Simulation summary

IrRh3Al12 (space group Imm2)
functional: r2SCAN
average distance d_avg from Rh to the 11 nearest atoms: 2.655 Å

Zr4IrRhCo2 (space group Amm2)
functional: r2SCAN
average distance d_avg from Rh to the 11 nearest atoms: 2.897 Å